r2SCAN meta-GGA predicts that trigonal GeBi3SbTe7 (P3m1) has a calculated minimum direct band gap of 0.564 eV.
DFT-LDA gives rhombohedral YAlO3 (R-3) a calculated minimum direct band gap of 4.742 eV.